Computed values

formula	symmetry	theory	result
orthorhombic Zn8Ag2Ir	Immm, no. 71	r2SCAN meta-GGA	Ir 5d contribution to N(EF) in states per eV per Ir atom 0.47; Ag 4d contribution to N(EF) in states per eV per Ag atom 0.030; Zn 3d contribution to N(EF) in states per eV per Zn atom 0.005
rhombohedral SnZn2Rh4Mg	R-3m, no. 166	r2SCAN meta-GGA	Rh 4d contribution to N(EF) in states per eV per Rh atom 0.44; Zn 3d contribution to N(EF) in states per eV per Zn atom 0.011; Sn 5s contribution to N(EF) in states per eV per Sn atom 0.026; Sn 5p contribution to N(EF) in states per eV per Sn atom 0.16
orthorhombic La5Si2Bi2	Cmce, no. 64	r²SCAN+rVV10	La 5d contribution to N(EF) in states per eV per La atom 0.99; La 4f contribution to N(EF) in states per eV per La atom 0.073; Si 3p contribution to N(EF) in states per eV per Si atom 0.15; Bi 6s contribution to N(EF) in states per eV per Bi atom 0.009; Bi 6p contribution to N(EF) in states per eV per Bi atom 0.11
tetragonal Ga3Pt4Ca2Ge	P-4m2, no. 115	r2SCAN meta-GGA	Ca 3d contribution to N(EF) in states per eV per Ca atom 0.41; Pt 5d contribution to N(EF) in states per eV per Pt atom 0.26; Ga 4s contribution to N(EF) in states per eV per Ga atom 0.068; Ga 4p contribution to N(EF) in states per eV per Ga atom 0.45; Ge 4s contribution to N(EF) in states per eV per Ge atom 0.045; Ge 4p contribution to N(EF) in states per eV per Ge atom 0.59
Nb3Co3C	Fd-3m	r2SCAN meta-GGA	Nb 4d contribution to N(EF) in states per eV per Nb atom 0.82; Co 3d contribution to N(EF) in states per eV per Co atom 0.91; C 2p contribution to N(EF) in states per eV per C atom 0.084
monoclinic AlCu2Sr2	C2/c, no. 15	r2SCAN meta-GGA	Sr 4d contribution to N(EF) in states per eV per Sr atom 0.59; Cu 3d contribution to N(EF) in states per eV per Cu atom 0.11; Al 3p contribution to N(EF) in states per eV per Al atom 1.00
tetragonal Ir3RhY2Si4	P-4m2, no. 115	r2SCAN meta-GGA	Y 4d contribution to N(EF) in states per eV per Y atom 0.68; Rh 4d contribution to N(EF) in states per eV per Rh atom 0.28; Ir 5d contribution to N(EF) in states per eV per Ir atom 0.39; Si 3p contribution to N(EF) in states per eV per Si atom 0.32
monoclinic Al3InIr2Ca2	Cm, no. 8	r2SCAN meta-GGA	Ca 3d contribution to N(EF) in states per eV per Ca atom 0.31; Ir 5d contribution to N(EF) in states per eV per Ir atom 0.39; In 5s contribution to N(EF) in states per eV per In atom 0.051; In 5p contribution to N(EF) in states per eV per In atom 0.47; Al 3p contribution to N(EF) in states per eV per Al atom 0.44